At the r2SCAN meta-GGA level, Au6InLa [Pmm2] shows an asymmetry parameter η of the La EFG tensor of 0.19.
According to r2SCAN+rVV10, TlHgIBr2 [P21/m] has an asymmetry parameter η of the Tl EFG tensor of 0.48, a mercury electric field gradient (Vzz) of -29.1 ×10²¹ V/m², an asymmetry parameter η of the Hg EFG tensor of 0.64, an absolute value of the nuclear quadrupole coupling constant of mercury of 272 MHz and a highest nuclear quadrupole resonance frequency of mercury of 145 MHz.
At the r2SCAN meta-GGA level, IrLa2Pt3Sb4 [P-4m2] shows an asymmetry parameter η of the La EFG tensor of 0.15, an iridium electric field gradient (Vzz) of -15.4 ×10²¹ V/m² and an asymmetry parameter η of the Ir EFG tensor of 0.00.
According to r2SCAN meta-GGA, Pd4Pt4Bi [I4/mmm] has an asymmetry parameter η of the Pd EFG tensor of 0.38, a platinum electric field gradient (Vzz) of 6.02 ×10²¹ V/m² and an asymmetry parameter η of the Pt EFG tensor of 0.48.